{"formula": "cubic cobalt digermanide (CoGe₂)", "sg": "Fm3̄m", "xc": "r2SCAN", "interband ε2 at 3 eV": 8.3, "interband ε2 at 5 eV": 24}
{"formula": "hexagonal NiCrP", "sg": "P6̄2m", "xc": "r2SCAN", "interband ε2 at 3 eV": 14, "interband ε2 at 5 eV": 7.7}
{"formula": "tetragonal BiIn₄Au₃Sr₂", "sg": "P4̄m2", "xc": "r2SCAN", "interband ε2 at 0.5 eV": 70, "interband ε2 at 0.75 eV": 68, "interband ε2 at 1 eV": 42, "interband ε2 at 1.25 eV": 28, "interband ε2 at 1.5 eV": 22, "interband ε2 at 2 eV": 16}
{"formula": "Pd4Se", "sg": "P-421c", "xc": "r2SCAN", "interband ε2 at 0.5 eV": 78, "interband ε2 at 0.75 eV": 51, "interband ε2 at 1 eV": 42, "interband ε2 at 1.25 eV": 30, "interband ε2 at 1.5 eV": 23, "interband ε2 at 2 eV": 17}
{"formula": "monoclinic InPdMg₃", "sg": "C2/m", "xc": "r2SCAN", "interband ε2 at 3 eV": 9.5, "interband ε2 at 5 eV": 3.0}
{"formula": "tetragonal InZnSc₂", "sg": "P4/mmm", "xc": "r2SCAN", "interband ε2 at 3 eV": 14, "interband ε2 at 5 eV": 8.9}
{"formula": "rhombohedral Al₂ZnPd₄La", "sg": "R3̄m", "xc": "r2SCAN", "interband ε2 at 3 eV": 6.8, "interband ε2 at 5 eV": 6.1}
{"formula": "orthorhombic RhLaGe₂", "sg": "Cmcm", "xc": "r2SCAN", "interband ε2 at 3 eV": 9.8, "interband ε2 at 5 eV": 8.9}
{"formula": "monoclinic In₂Au₅", "sg": "C2/m", "xc": "r2SCAN", "interband ε2 at 3 eV": 6.0, "interband ε2 at 5 eV": 4.5}
{"formula": "hexagonal Zn₆Au₄Sr", "sg": "P6̄m2", "xc": "r2SCAN", "interband ε2 at 0.5 eV": 121, "interband ε2 at 0.75 eV": 71, "interband ε2 at 1 eV": 51, "interband ε2 at 1.25 eV": 40, "interband ε2 at 1.5 eV": 27, "interband ε2 at 2 eV": 14}
{"formula": "tetragonal Ga₇Sr₂Ge", "sg": "P4̄m2", "xc": "r2SCAN", "interband ε2 at 0.5 eV": 32, "interband ε2 at 0.75 eV": 30, "interband ε2 at 1 eV": 25, "interband ε2 at 1.25 eV": 24, "interband ε2 at 1.5 eV": 22, "interband ε2 at 2 eV": 24}
{"formula": "tetragonal ordered SnAs₀.₈P₀.₂", "sg": "I4/mmm", "xc": "r2SCAN", "interband ε2 at 3 eV": 16, "interband ε2 at 5 eV": 2.3}